First-principles data

When γ′-Fe4C (space group Pm-3m, no. 221) (uniaxially strained by +3% along [111], zero transverse strain) is calculated with PBE, the theoretical band gap is 0.00 eV.